At the harmonic transition-state theory on optB88-vdW//rev-vdW-DF2 level, the dissociation of adsorbed N2H4 into 2 adsorbed NH2 on Ru(0001) with 9.8 preadsorbed CO per nm² (1.02 nm² of surface per periodic cell) (remark: the same calculation in rev-vdW-DF2 missed its lab check on clean surfaces' barriers) shows a log10 of the forward rate constant in s⁻¹ (200 °C) of 6.7, a log10 of the forward rate constant in s⁻¹ (300 °C) of 7.9, a log10 of the forward rate constant in s⁻¹ (400 °C) of 8.8 and a log10 of the backward rate constant in s⁻¹ (300 °C, per site at unit coverages) of -3.1.

At the harmonic transition-state theory on optB88-vdW//rev-vdW-DF2 level, the reaction Al(Me-amd)I2* → Al(Me-amd)I* + I* on Al-terminated NiAl(100) (Me-amd: N,N'-dimethylacetamidinate) (remark: the same calculation in rev-vdW-DF2 missed its lab check on barriers; a bond is so stretched that an adsorbate may be little more than its pieces; close to its periodic image, so may depend on the cell's size; no saddle was found on the path) shows a log10 of the forward rate constant in s⁻¹ (200 °C) of 10.9, a log10 of the forward rate constant in s⁻¹ (300 °C) of 11.4 and a log10 of the forward rate constant in s⁻¹ (400 °C) of 11.7.

At the harmonic transition-state theory on r²SCAN+rVV10//rev-vdW-DF2 level, the reaction Mo(N(CH3)2)4* → Mo(CH3NCH2)(N(CH3)2)3* + H* on Si-terminated tetragonal MoSi2(112) precovered with 4.8 CH3 per nm² (1.65 nm² of surface per periodic cell) (remark: the same calculation in rev-vdW-DF2 missed its lab check on clean surfaces' barriers; the barrier may be too high, as the path starts above the reactants' lowest state; may be too fast, as any rise to the separated fragments isn't counted) shows a log10 of the forward rate constant in s⁻¹ (200 °C) of -8.6, a log10 of the forward rate constant in s⁻¹ (300 °C) of -5.2, a log10 of the forward rate constant in s⁻¹ (400 °C) of -2.7 and a log10 of the reaction probability per collision from the gas (300 °C, if the layer doesn't block it) of -17.1.

According to harmonic transition-state theory on optB88-vdW//rev-vdW-DF2, the reaction CH3CH2I* → CH2CH2I* + H* on Ir(111) precovered with 2.5 Me-amd per nm² (1.61 nm² cell, Me-amd: N,N'-dimethylacetamidinate) (remark: the same calculation in rev-vdW-DF2 missed its lab check on clean surfaces' barriers) has a log10 of the forward rate constant in s⁻¹ (200 °C) of 5.1, a log10 of the forward rate constant in s⁻¹ (300 °C) of 6.4, a log10 of the forward rate constant in s⁻¹ (400 °C) of 7.3, a log10 of the backward rate constant in s⁻¹ (300 °C, per site at unit coverages) of 4.5 and a log10 of the reaction probability per collision from the gas (300 °C, if the layer doesn't block it) of -3.2.

At the harmonic transition-state theory on r²SCAN+rVV10//rev-vdW-DF2 level, the reaction Al(Cp)* → Al* + (Cp)* on Al/Cu-terminated η2-CuAl(001) (axes b < c < a) (remark: the same calculation in rev-vdW-DF2 missed its lab check on barriers; only an estimate, as no saddle converged) shows a log10 of the forward rate constant in s⁻¹ (200 °C) of 11.2, a log10 of the forward rate constant in s⁻¹ (300 °C) of 11.3, a log10 of the forward rate constant in s⁻¹ (400 °C) of 11.4, a log10 of the backward rate constant in s⁻¹ (300 °C, per site at unit coverages) of 8.0 and a log10 of the reaction probability per collision from the gas (300 °C) of 0.0.

At the harmonic transition-state theory on RPBE//rev-vdW-DF2 level, ZrF4* + AlI3* → AlFI3* + ZrF3* on the Al-terminated (110) surface of D0₂₃ ZrAl3 (remark: close to its periodic image, so may depend on the cell's size; further bonds break past the saddle) shows a log10 of the forward rate constant in s⁻¹ (200 °C, per site at unit coverages) of -0.4, a log10 of the forward rate constant in s⁻¹ (300 °C, per site at unit coverages) of 2.0, a log10 of the forward rate constant in s⁻¹ (400 °C, per site at unit coverages) of 3.7 and a log10 of the backward rate constant in s⁻¹ (300 °C, per site at unit coverages) of 10.5.

At the harmonic transition-state theory on rev-vdW-DF2 level, the reaction Hf(NH2)Cp2Cl* + H* → Hf(NH2)Cp2* + HCl* on Hf/N-terminated HfN(100) (remark: this method missed its lab check on barriers; the path may rise further; the barrier may be far too high, as the path may not begin at the reactant's lowest pose; only an estimate, as no saddle converged; a reactant or product has no intact minimum) shows a log10 of the forward rate constant in s⁻¹ (200 °C, per site at unit coverages) of -28.2, a log10 of the forward rate constant in s⁻¹ (300 °C, per site at unit coverages) of -20.8 and a log10 of the forward rate constant in s⁻¹ (400 °C, per site at unit coverages) of -15.7.

At the harmonic transition-state theory on r²SCAN+rVV10//rev-vdW-DF2 level, the reaction hfac* + HCOOH* → Hhfac* + HCOO* on Rh(100) (Hhfac: hexafluoroacetylacetone (enol), hfac: hexafluoroacetylacetonate) (remark: the same calculation in rev-vdW-DF2 missed its lab check on barriers; a lower minimum lies just before the saddle) shows a log10 of the forward rate constant in s⁻¹ (200 °C, per site at unit coverages) of 13.0, a log10 of the forward rate constant in s⁻¹ (300 °C, per site at unit coverages) of 13.1 and a log10 of the forward rate constant in s⁻¹ (400 °C, per site at unit coverages) of 13.1.